Ca-Mg-Rh compound Ca₂MgRh₂ (space group Immm, No. 71) | HSE06 | E_f -0.5 eV atom⁻¹
Mn-Fe-Pd compound Mn₅Fe₂Pd₇ (space group P4/mmm, No. 123) | PBEsol (remark: not the ground state) | total magnetic moment per atom 2.0 Bohr magnetons per atom
KNiO6I (space group P312), +2.4% uniaxial strain along [0001] | PBEsol (remark: doubtful: two programs disagree under PBEsol) | electron effective mass m* 3.79 m_0
cadmium zinc sulfide Cd₄ZnS₅ (space group I4̄m2, No. 119) | Stillinger-Weber (force field) (remark: without LO-TO splitting) | ω_max(Γ) 437 cm⁻¹
barium gallium bismuth antimonide Ba₆GaBiSb (space group P6̄, No. 174) | r2SCAN | lattice parameter a 9.190 Å | c lattice constant 5.281 Å | ρ_calc 5.263 g/cm³ | mean nearest-neighbour distance 3.599 Å
Pd-Ni-In-Bi compound PdNiIn₂Bi (space group P3m1, No. 156), ε_biax = +1.5% in the (101̄0) plane | r2SCAN | average volume per atom 21 Å3/atom
Sb2AsS2 (space group C2/m), +1.5% biaxial strain in the (100) plane | LDA | density of states within about 0.2 eV of the Fermi energy 0.022 states/eV per atom | E(ε) − E(0) 2.675 meV/atom | mean in-plane normal stress in the tension-positive convention 1.276 GPa
Sn3CuNi2 (space group R-3c) | PBEsol | K0 118 GPa